According to transition-state theory on rev-vdW-DF2//r²SCAN+rVV10 (no better than guessing on published processes), the initial uptake of bis(tert-butylimido)bis(dimethylamido)molybdenum after the inhibitor pyridine (100 Pa; a layer with a one-molecule gap in each cell wherever it stays) on bare TiN(100) surface versus an amorphous SiO$_2$ surface with 4.1 OH per nm² (partial pressure of the precursor: 10 Pa) (remark: this method missed its lab check on sticking probabilities; first steps on ideal surfaces, not a film's selectivity; one patch of a glass that a learned potential made; the limits are for a further step that takes 1 s or no time; the slab has a lower form; this approach missed its lab check on selectivity; uptake on SiO2 may be too high; uptake on TiN(100) is rough) has a lower limit of log10 of the uptake rate on TiN(100) over that on SiO2 (150 °C) of -31.4, a lower limit of log10 of the uptake rate on TiN(100) over that on SiO2 (250 °C) of -29.8, a lower limit of log10 of the uptake rate on TiN(100) over that on SiO2 (350 °C) of -28.7, a upper limit of log10 of the uptake rate on TiN(100) over that on SiO2 (150 °C) of -21.2, a upper limit of log10 of the uptake rate on TiN(100) over that on SiO2 (250 °C) of -19.3 and a upper limit of log10 of the uptake rate on TiN(100) over that on SiO2 (350 °C) of -18.0.